{"formula": "hexagonal La2O3", "case": "-3% equibiaxial strain in (0001)", "xc": "DFT-PBEsol", "lowest Γ-point phonon frequency excluding acoustic modes (imaginary reported as negative) [cm^-1]": 103.2, "average electronic part of the relative permittivity": 4.851, "static refractive index n(0) averaged over directions": 2.203, "ne − no": -0.049, "expt.": "unstrained La2O3 (P-3m1): electronic permittivity 4 (from refractive index squared), refractive index 2.03 (at 589 nm, only one index listed)"}
{"formula": "MgCdPb2O4", "sg": "P4mm", "case": "at 4 GPa", "xc": "DFT-PBEsol", "calculated E_gap [eV]": 0.97}
{"formula": "Sn2CdMgO6", "sg": "R3", "xc": "MACE-MPA-0 (machine-learned potential)", "C44 [GPa]": 42.42, "Poisson's ratio (Voigt–Reuss–Hill average)": 0.315, "polycrystalline P-wave velocity [km/s]": 5.794, "transverse elastic wave velocity in the polycrystal [km/s]": 3.009, "Debye temperature from elastic constants [K]": 431.9}
{"formula": "GaB5N3Sb3", "sg": "P-6m2", "xc": "rev-vdW-DF2", "ρ [g cm⁻³]": 4.744, "average nearest-neighbor distance [Å]": 1.994, "lattice parameter a [Å]": 3.354, "unit-cell parameter c [Å]": 19.08, "⟨d⟩ from the Sb site to its 3 NNs [Å]": 2.049}
{"formula": "Co2Fe3Ti", "sg": "Cmmm", "case": "-2% equibiaxial strain in (010)", "xc": "DFT-PBE", "remark": "doubtful", "longest center-to-vertex distance in the Co coordination polyhedron [Å]": 2.892, "ε⊥ (normal to the (010) plane) [%]": 1.564}
{"formula": "AgInPCl", "sg": "P3m1", "case": "+4.5% biaxial strain in the (10-10) plane, other dimensions held", "xc": "DFT-PBE", "strain energy [meV/atom]": 24.22, "average in-plane stress (tensile positive) [GPa]": 2.524}
{"formula": "SiCO4", "sg": "C2", "case": "2.5 GPa", "xc": "DFT-PBE", "volume per atom [A^3/atom]": 12.2}
{"formula": "Al2GaInO6", "sg": "Cm", "case": "+1% [001] uniaxial strain", "xc": "PET-OMat-S (machine-learned potential)", "remark": "doubtful: it relaxed to a cell whose proportions differ from the given one's by over 8%", "volume per atom [A^3/atom]": 11.0}
{"formula": "HfWO4", "sg": "Pmn21", "case": "+2.4% biaxial strain in the (001) plane, other dimensions held", "xc": "DFT (LDA)", "density of electronic states g(E) within roughly 0.4 eV on either side of the Fermi level [states/eV per atom]": 0.411}
{"formula": "Zn4MgS4Se", "sg": "R3m", "xc": "DFT-PBEsol", "lattice parameter a [Å]": 3.866, "unit-cell parameter c [Å]": 47.55, "ρ [g cm⁻³]": 3.991, "average nearest-neighbor distance [Å]": 2.344}
{"formula": "WC-type MoC", "xc": "DFT-PBEsol", "volume per atom [A^3/atom]": 10.2}
{"formula": "AlYO3", "sg": "Imma", "case": "-0.75% [100] uniaxial strain", "xc": "DFT-PBEsol", "calculated minimum direct energy gap [eV]": 4.352}
{"formula": "Zn5HgS6", "sg": "P3m1", "xc": "DFT-PBEsol", "volume per atom [A^3/atom]": 20.1}
{"formula": "TiBa3O5", "sg": "I4/mcm", "xc": "MACE-MPA-0 (machine-learned potential)", "volume per atom [A^3/atom]": 18.6}
{"formula": "TiZrBa2O6", "sg": "Fm-3m", "case": "-1% [110] uniaxial strain", "xc": "AM05", "direction-averaged hole mass mh (harmonic mean) [m_e]": 1.159, "strain energy [meV/atom]": 1.145, "uniaxial stress σ (positive in tension) [GPa]": -2.715}
{"formula": "Al2AsSb", "sg": "P-4m2", "xc": "PET-MAD-S 1.6 (machine-learned potential)", "remark": "without LO-TO splitting", "highest optical phonon frequency at Γ [cm^-1]": 358}
{"formula": "SnCuNi2", "sg": "Amm2", "case": "+2.25% [010]/[001] shear strain", "xc": "DFT-PBE", "average nearest-neighbor distance [Å]": 2.571, "d_min(Sn–first shell) [Å]": 2.637, "longest center-to-vertex distance in the Sn coordination polyhedron [Å]": 2.744}
{"formula": "Sn2InCuP4", "sg": "I-4", "case": "+2.4% [001] uniaxial strain", "xc": "DFT-PBEsol", "lattice parameter a [Å]": 5.647, "unit-cell parameter c [Å]": 11.66, "ρ [g cm⁻³]": 4.820, "average nearest-neighbor distance [Å]": 2.378, "d_min(P–first shell) [Å]": 2.280, "longest center-to-vertex distance in the P coordination polyhedron [Å]": 2.552}
{"formula": "As5P3O12", "sg": "P1", "xc": "r²SCAN+D3(BJ)", "remark": "doubtful", "direction-averaged hole mass mh (harmonic mean) [m_e]": 4.088}
{"formula": "Zn2SiGeP4", "sg": "Pc", "xc": "MACE-MPA-0 (machine-learned potential)", "lowest Γ-point phonon frequency excluding acoustic modes (imaginary reported as negative) [cm^-1]": 77.95}
{"formula": "Zr3HfN4", "sg": "P-3m1", "case": "P-3m1 ordered phase, 25% dissimilar pairs", "xc": "DFT-PBE", "formation energy per atom [eV atom⁻¹]": -1.72}
{"formula": "BaSnZr2O6", "sg": "Pmm2", "case": "-1.2% biaxial strain in the (010) plane", "xc": "MACE-MPA-0 (machine-learned potential)", "strain energy [meV/atom]": 3.519, "average in-plane stress (tensile positive) [GPa]": -3.160}
{"formula": "alpha-PbO", "sg": "P4/nmm", "xc": "optB88-vdW", "me* [m_e]": 0.33}
{"formula": "Mo2WHfN4", "sg": "P3m1", "case": "2.5 GPa", "xc": "DFT-PBEsol", "density of electronic states g(E) within roughly 0.2 eV on either side of the Fermi level [states/eV per atom]": 0.353}